Simulation summary

Crystal  Space group  Case  Method  Theoretical VBM–CBM gap [eV]
In2Al5BN8  P3m1  at 1.5 GPa  HSE06@PBE  2.09